First-principles data

HSE predicts that O-site C near the a-HfO2/a-In3GaZn2O8 interface (0.5 Å deep in a-In3GaZn2O8, measured from interface 1) (remark: one site in one model; one charge is only metastable; the glass itself may hold the carrier; includes a wider rearrangement of the stack; this method missed its lab check) has a defect level (+4/+3) above E_V of a-In3GaZn2O8 of 2.66 eV, a defect level (+2/-2) above E_V of a-In3GaZn2O8 of 2.96 eV, a defect level (+1/0) above E_V of a-In3GaZn2O8 of 2.67 eV and a defect level (0/-1) above E_V of a-In3GaZn2O8 of 2.80 eV.